InSb2O4Cl (space group P4/mmm) | r²SCAN | volume 15.2 Å³ per atom
In₅PdMg₂ (space group Cmcm) | r²SCAN | volume 22.4 Å³ per atom
Cu₂BaF₈ (space group I422) | r²SCAN | volume 16.2 Å³ per atom
Mg₃Y (space group Pm-3m) | r²SCAN | volume 25.4 Å³ per atom
In₃AgPd₂La₃ (space group P-62m) | r²SCAN | volume 24.7 Å³ per atom
Au₂AgMn (space group P4/mmm) | r²SCAN | volume 17.0 Å³ per atom
MoAl4 (space group Cm) | r²SCAN | volume 15.8 Å³ per atom
GaTi₂Hf (space group P4/mmm) | r²SCAN | volume 17.5 Å³ per atom
Ag6GaAl (space group R-3) | r²SCAN | volume 17.5 Å³ per atom
Mn₃PbI₈ (space group R-3m) | r2SCAN+U+rVV10 | volume 36.4 Å³ per atom
Ga₃Mn₂Nb₃ (space group Immm) | r²SCAN | volume 15.8 Å³ per atom
Fe₉Ti₂Hf (space group R-3m) | r²SCAN | volume 13.4 Å³ per atom